Simulation summary

r²SCAN predicts that B5PAsSb3 (R3m) has a hole mass (harmonic mean over directions) of 0.217 m_e. MACE-MPA-0 (machine-learned potential) gives TiCu3 (Pm-3m) (using the TiPd3 cell parameters) (remark: without LO-TO splitting) a highest zone-center phonon of 153 cm-1. HSE predicts that RuPb4P4 (P1) has a volume of 24 Å³/atom. r²SCAN predicts that VNb2Pt (P42/mmc) has a density of states within about 0.2 eV of the Fermi level of 0.862 states/eV per atom, a spin polarisation near the Fermi level of 22.14 % and a largest spin moment on one atom of 0.831 μB. v2-sregTM predicts that LaErIr2Al (C2) has a density of states within about 0.4 eV of the Fermi level of 1.237 states/eV per atom, a spin polarisation near the Fermi level of -55.43 % and a largest spin moment on one atom of 2.808 μB. TM gives MgTiF6 (Fm-3m) (remark: doubtful) a hole mass (harmonic mean over directions) of 3.038 m_e. GGA-PBEsol gives Rb2NaAlCl6 (Fm-3m) a volume of 25 Å³/atom. GGA-PBEsol predicts that RhPdO2 (R-3m) (-2% [11-20] uniaxial strain) (remark: without LO-TO splitting) has a highest zone-center phonon of 672 cm-1. When unstrained RhPdO2 (delafossite, R-3m) is measured, the highest zone-centre phonon is 664 cm⁻¹ (A1g, highest of Raman-active modes only, Raman scattering).